According to GW (G₀W₀@HSE06), a N-on-O substitution (next to 1 V) in TaV3O10 [P-4m2, #115] (5% N) has a calculated widest gap near the Fermi level of 2.449 eV and a calculated gap between filled and empty levels of 2.449 eV.
At the Hartree-Fock level, an As-on-Si substitution (site 1 of 3) in SiO2 (silica) [C2/m, #12] (1 in 12) shows a calculated gap between filled and empty levels of 10.74 eV.
According to HSE, a thin film exposing the (11-20) face of VTlF2 (about 10 Å thick (on the ordered crystal's own axes), with In for the outermost Tl) has a calculated band gap of 0.00 eV.
At the GGA-PBEsol level, a neutral vacancy on the Ni sublattice (next to 4 Mn and 8 Ni) in CrMnNi6 [P4/mmm, #123] (32-atom cell) shows a density of states within about 0.4 eV of the Fermi level of 1.159 states/eV per atom, a spin polarisation near the Fermi level of 41.03 %, a net spin moment of the cell of 22.91 μB and a largest spin moment on one atom of 3.340 μB.